First-principles data

- low-density amorphous InGaZnO4 (5.53 g/cm³), Ga atom (bonded to 4 O; 3.92 Å from the defect) at an O vacancy holding one H (charge -1; as H on metal; the missing O was bonded to 1 In, 1 Ga and 2 Zn; nearest metals Ga at 1.9 Å, Zn at 2.0 Å, In at 2.2 Å, Zn at 2.7 Å and Ga at 3.5 Å): r2SCAN meta-GGA (remark: such values missed their lab check; a learned potential made the glass; it may ionize in a larger cell; metals trap two of the electrons, and in HSE06 such forms are almost never as stable as charge +1) quadrupole coupling C_Q of ⁷¹Ga 10.9 MHz, field-gradient asymmetry η 0.67